Crystal & Symmetry & Functional & Result \\
\hline
C9H18ClNO2 & P21 & r2SCAN+rVV10 & nearest-neighbour bond length d(H–N) 1.04 Å; nearest-neighbour bond length d(C–H) 1.08 Å; nearest-neighbour bond length d(C–O) 1.21 Å; nearest-neighbour bond length d(H–Cl) 2.16 Å \\
CoSnS & P2$_{1}$/c & r2SCAN & nearest-neighbour bond length d(Co–S) 2.19 Å; nearest-neighbour bond length d(Co–Sn) 2.57 Å \\
YRhBi & P-62m & r2SCAN & nearest-neighbour bond length d(Rh–Bi) 2.83 Å; nearest-neighbour bond length d(Y–Rh) 3.03 Å \\
CaAg$_{2}$In$_{5}$ & Immm & r2SCAN & nearest-neighbour bond length d(Ag–In) 2.73 Å; nearest-neighbour bond length d(Ca–Ag) 3.37 Å \\
PuB$_{2}$O$_{6}$ & C2 & r2SCAN+rVV10 & nearest-neighbour bond length d(B–O) 1.33 Å; nearest-neighbour bond length d(Pu–O) 1.74 Å \\
Sr$_{3}$CoTa$_{2}$O$_{9}$ & P$\bar{3}$m1 & r2SCAN+U & nearest-neighbour bond length d(Ta–O) 1.91 Å; nearest-neighbour bond length d(Co–O) 2.06 Å; nearest-neighbour bond length d(Sr–O) 2.82 Å \\
Ru2K3RbO8 & P-3m1 & r2SCAN & nearest-neighbour bond length d(Ru–O) 1.75 Å; nearest-neighbour bond length d(K–O) 2.49 Å; nearest-neighbour bond length d(Rb–O) 2.70 Å \\
Co$_{2}$NiGaN & P4/mmm & r2SCAN & nearest-neighbour bond length d(Co–N) 1.86 Å; nearest-neighbour bond length d(Ni–N) 1.89 Å; nearest-neighbour bond length d(Ni–Ga) 2.62 Å \\
Ag3BiSb2S6 & P-1 & r2SCAN & nearest-neighbour bond length d(Sb–S) 2.46 Å; nearest-neighbour bond length d(Ag–S) 2.54 Å; nearest-neighbour bond length d(Bi–S) 2.67 Å \\
Cs$_{5}$HgBi$_{2}$ & C2/c & r2SCAN+rVV10 & nearest-neighbour bond length d(Hg–Bi) 2.92 Å; nearest-neighbour bond length d(Cs–Hg) 3.76 Å; nearest-neighbour bond length d(Cs–Bi) 3.82 Å \\
Cs$_{3}$K$_{3}$MgF$_{8}$ & R$\bar{3}$m & r2SCAN & nearest-neighbour bond length d(Mg–F) 2.05 Å; nearest-neighbour bond length d(K–F) 2.61 Å; nearest-neighbour bond length d(Cs–F) 2.91 Å \\
RbGaZrCl$_{6}$ & P$\bar{3}$1c & r2SCAN+rVV10 & nearest-neighbour bond length d(Zr–Cl) 2.48 Å; nearest-neighbour bond length d(Ga–Cl) 2.94 Å; nearest-neighbour bond length d(Rb–Cl) 3.22 Å \\
Sc$_{3}$Co$_{2}$Sn$_{3}$ & Cmcm & r2SCAN & nearest-neighbour bond length d(Co–Sn) 2.52 Å; nearest-neighbour bond length d(Sc–Co) 2.71 Å \\
La$_{4}$Ni$_{2}$Pd$_{5}$ & P2/m & r2SCAN & shortest Ni–Ni distance 2.32 Å; nearest-neighbour bond length d(Ni–Pd) 2.61 Å; shortest Pd–Pd distance 2.79 Å; nearest-neighbour bond length d(La–Pd) 2.93 Å \\
ZrIrCu4 & F-43m & r2SCAN & shortest Cu–Cu distance 2.40 Å; nearest-neighbour bond length d(Ir–Cu) 2.83 Å; nearest-neighbour bond length d(Zr–Cu) 2.83 Å \\
YAu2Al & R-3m & r2SCAN & nearest-neighbour bond length d(Au–Al) 2.69 Å; nearest-neighbour bond length d(Y–Au) 3.04 Å \\
Zn$_{3}$Al$_{7}$ & C2/m & r2SCAN & nearest-neighbour bond length d(Zn–Al) 2.77 Å; shortest Al–Al distance 2.80 Å \\
RbAgAc$_{2}$F$_{8}$ & Pmmm & r2SCAN & nearest-neighbour bond length d(Ac–F) 2.51 Å; nearest-neighbour bond length d(Ag–F) 2.62 Å; nearest-neighbour bond length d(Rb–F) 2.75 Å \\
FePd$_{12}$Bi$_{3}$ & P4/mmm & r2SCAN & nearest-neighbour bond length d(Fe–Pd) 2.71 Å; shortest Pd–Pd distance 2.71 Å; nearest-neighbour bond length d(Pd–Bi) 2.86 Å \\
LaPd$_{4}$Al$_{6}$ & P$\bar{6}$m2 & r2SCAN & nearest-neighbour bond length d(Pd–Al) 2.53 Å; nearest-neighbour bond length d(La–Pd) 3.28 Å \\
KH2At & P21/m & r2SCAN+rVV10 & shortest H–H distance 0.75 Å; nearest-neighbour bond length d(K–H) 2.98 Å; nearest-neighbour bond length d(H–At) 3.50 Å \\
KRaTaS$_{4}$ & P2$_{1}$/m & r2SCAN+rVV10 & nearest-neighbour bond length d(Ta–S) 2.26 Å; nearest-neighbour bond length d(K–S) 3.23 Å; nearest-neighbour bond length d(Ra–S) 3.23 Å \\
Sr$_{5}$MnS$_{6}$ & C2/m & r2SCAN+rVV10 & nearest-neighbour bond length d(Mn–S) 2.77 Å; nearest-neighbour bond length d(Sr–S) 2.94 Å \\
TiAuZn & P$\bar{6}$m2 & r2SCAN & nearest-neighbour bond length d(Au–Zn) 2.53 Å; shortest Ti–Ti distance 2.90 Å \\